DFT results

PBEsol run on Zr2AgAl (Pmm2) finished: enthalpy of formation = -0.25 eV/atom
r2SCAN run on CdGa2SiAs4 (I-42m) finished: enthalpy of formation = -0.32 eV/atom
MACE-MPA-0 (machine-learned potential) run on zinc orthostannate (I-42m) finished: enthalpy of formation = -1.51 eV/atom
LDA run on BiTeS2 (C2) finished: enthalpy of formation = -0.14 eV/atom
r2SCAN run on HgSnS2 (R-3m) finished: enthalpy of formation = -0.27 eV/atom
r2SCAN run on ZnHg3W2O8 (P1) finished: enthalpy of formation = -1.61 eV/atom
mBEEF run on HfTeH2 (R3m) finished: enthalpy of formation = -0.49 eV/atom
r2SCAN run on ZnHfO3 (Amm2) finished: enthalpy of formation = -2.54 eV/atom
HSE06 run on Ag2CdZrTe4 (I-42m) finished: enthalpy of formation = -0.51 eV/atom
PBEsol run on TiNbW2N4 (Amm2) finished: enthalpy of formation = -1.05 eV/atom
r2SCAN run on AgMg3Zn2 (Amm2) finished: enthalpy of formation = -0.08 eV/atom
TPSS run on L11 PtPd finished: enthalpy of formation = -0.04 eV/atom
r2SCAN run on K3ClBr2 (P-3m1) finished: enthalpy of formation = -2.12 eV/atom
HSE06 run on InAl2NAs2 (Imm2) (remark: doubtful: it includes the strain energy of another functional's geometry) finished: enthalpy of formation = -0.53 eV/atom
r²SCAN+SOC run on TaVW2 (P2/m) finished: enthalpy of formation = -0.04 eV/atom
PBEsol run on HfTa2Al4 (I4/mmm) finished: enthalpy of formation = -0.30 eV/atom
RPA@r²SCAN run on BaSrRhNiO6 (F-43m) (remark: doubtful: it includes the strain energy of another functional's geometry) finished: enthalpy of formation = -1.72 eV/atom
r2SCAN run on CdAlPSe (R3m) finished: enthalpy of formation = -0.69 eV/atom
r²SCAN+rVV10 run on Cr4In (I4/m) (remark: doubtful: it includes the strain energy of another functional's geometry) finished: enthalpy of formation = 0.47 eV/atom
RPA@r²SCAN run on PbB2Se4 (I422) finished: enthalpy of formation = -0.33 eV/atom
mBEEF run on AlPOTe3 (P1) finished: enthalpy of formation = -0.71 eV/atom
r2SCAN run on AgAu3Sn (Cm) finished: enthalpy of formation = -0.03 eV/atom
r2SCAN run on BaPbSO6 (P312) finished: enthalpy of formation = -1.43 eV/atom
LAK run on Cd2SnSe2S2 (Fmm2) finished: enthalpy of formation = -0.70 eV/atom